DFT results

| Formula | Space group | Case | Theory | Result |
|---|---|---|---|---|
| Y6Pd2C | C2/m | (10-1) surface | learned potential, on a structure that it relaxed and DFT didn't | CO adsorption energy from a machine learning potential (structure relaxed with that potential, not DFT) -3.38 eV |
| Rh2As | Fm-3m | (110) surface | learned potential, on a structure that it relaxed and DFT didn't | CO adsorption energy from a machine learning potential (structure relaxed with that potential, not DFT) -1.62 eV |
| Ag2NiF4 | P2_1/c | (100) surface | learned potential, on a structure that it relaxed and DFT didn't | CO adsorption energy from a machine learning potential (structure relaxed with that potential, not DFT) -0.57 eV |
| Ga2Hf5N3 | R-3m | (0001) surface | learned potential, on a structure that it relaxed and DFT didn't | CO adsorption energy from a machine learning potential (structure relaxed with that potential, not DFT) -2.70 eV |
| AlZr3N2 | P6_3/mmc | (0001) surface | learned potential, on a structure that it relaxed and DFT didn't | CO adsorption energy from a machine learning potential (structure relaxed with that potential, not DFT) -3.23 eV |
| Ir2B | P6_3/mmc | (0001) surface | learned potential, on a structure that it relaxed and DFT didn't | CO adsorption energy from a machine learning potential (structure relaxed with that potential, not DFT) -1.94 eV |
| Ta2BeB | P2_1/m | (012) surface | learned potential, on a structure that it relaxed and DFT didn't | CO adsorption energy from a machine learning potential (structure relaxed with that potential, not DFT) -2.44 eV |
| LaVGe3 | P6_3/mmc | (10-10) surface | learned potential, on a structure that it relaxed and DFT didn't | CO adsorption energy from a machine learning potential (structure relaxed with that potential, not DFT) -0.45 eV |
| FePd7 | I4/mmm | (114) surface, slab: large | learned potential, on a structure that it relaxed and DFT didn't | CO adsorption energy from a machine learning potential (structure relaxed with that potential, not DFT) -1.685 eV |
| PrTiGe | P4/nmm | (001) surface | learned potential, on a structure that it relaxed and DFT didn't | CO adsorption energy from a machine learning potential (structure relaxed with that potential, not DFT) -1.30 eV |
| AgZnAl | Amm2 | (102) surface | learned potential, on a structure that it relaxed and DFT didn't | CO adsorption energy from a machine learning potential (structure relaxed with that potential, not DFT) -0.32 eV |
| Ti3Ni4Si4 | Immm | (121) surface | learned potential, on a structure that it relaxed and DFT didn't | CO adsorption energy from a machine learning potential (structure relaxed with that potential, not DFT) -1.50 eV |
| MnPd5S | P4/mmm | (001) surface | learned potential, on a structure that it relaxed and DFT didn't | CO adsorption energy from a machine learning potential (structure relaxed with that potential, not DFT) -1.09 eV |
| Zr2AlSi | Amm2 | (001) surface, slab: large | learned potential, on a structure that it relaxed and DFT didn't | CO adsorption energy from a machine learning potential (structure relaxed with that potential, not DFT) -1.87 eV |
| L12 vanadium trialuminide | - | (111) surface | learned potential, on a structure that it relaxed and DFT didn't | CO adsorption energy from a machine learning potential (structure relaxed with that potential, not DFT) -1.15 eV |
| Nb4ZnSi | P4/mcc | (112) surface | learned potential, on a structure that it relaxed and DFT didn't | CO adsorption energy from a machine learning potential (structure relaxed with that potential, not DFT) -1.88 eV |
| Ca2Pt2Al | C2/c | (110) surface | learned potential, on a structure that it relaxed and DFT didn't | CO adsorption energy from a machine learning potential (structure relaxed with that potential, not DFT) -1.21 eV |
| Zr3N2 | R-3c | (11-23) surface | learned potential, on a structure that it relaxed and DFT didn't | CO adsorption energy from a machine learning potential (structure relaxed with that potential, not DFT) -3.16 eV |
| Hf5NiAs3 | P6_3/mcm | (10-10) surface | learned potential, on a structure that it relaxed and DFT didn't | CO adsorption energy from a machine learning potential (structure relaxed with that potential, not DFT) -1.71 eV |
| NdCo2B2 | I4/mmm | (100) surface | learned potential, on a structure that it relaxed and DFT didn't | CO adsorption energy from a machine learning potential (structure relaxed with that potential, not DFT) -1.87 eV |
| Ta2TcOs | Fm-3m | (110) surface | learned potential, on a structure that it relaxed and DFT didn't | CO adsorption energy from a machine learning potential (structure relaxed with that potential, not DFT) -1.81 eV |
| Ir2In3 | P-3m1 | (11-20) surface | learned potential, on a structure that it relaxed and DFT didn't | CO adsorption energy from a machine learning potential (structure relaxed with that potential, not DFT) -2.07 eV |
| Ni25Si9 | P-3 | (10-10) surface | learned potential, on a structure that it relaxed and DFT didn't | CO adsorption energy from a machine learning potential (structure relaxed with that potential, not DFT) -1.64 eV; OCH3 adsorption energy from a machine learning potential (structure relaxed with that potential, not DFT) -0.89 eV; MLIP adsorption energy difference (CO minus OCH3) on an MLIP-relaxed structure without DFT relaxation -0.75 eV |
| Ta2SiC | P6_3/mmc | (0001) surface | learned potential, on a structure that it relaxed and DFT didn't | CO adsorption energy from a machine learning potential (structure relaxed with that potential, not DFT) -2.09 eV |